Calculated properties

tetragonal Ta3Nb4 intermetallic in I4/mmm, no. 139, under biaxial strain of -0.75% in the (110) plane | HSE06 | density of states within about 0.2 eV of the Fermi energy 1.136 states/eV per atom | E_strain 1.212 meV atom⁻¹ | average in-plane stress (tensile positive) -1.613 GPa
cubic TaRhAgCu intermetallic in F-43m, no. 216 | PBEsol | density of states within about 0.2 eV of the Fermi energy 0.935 states/eV per atom | average electron speed at the Fermi level 2.701 10⁵ m/s
AuSbS in Pmn21 | WC | density of states within about 0.2 eV of the Fermi energy 0.220 states/eV per atom
tetragonal lanthanum nickel zinc germanide La2Ni4ZnGe3 in P-4m2, no. 115 | AM05 | density of states within about 0.2 eV of the Fermi energy 0.678 states/eV per atom